compound & symmetry & theory & density [g/cm³] & energy above competing phases [meV/atom] & cohesive energy [eV/atom] \\
\hline
In$_2$BaTe$_4$ & #66 & r²SCAN & 5.33 & -56 & 3.26 \\
YPb$_2$SbO$_6$ & #15 & r²SCAN & 8.28 & 9 & 5.00 \\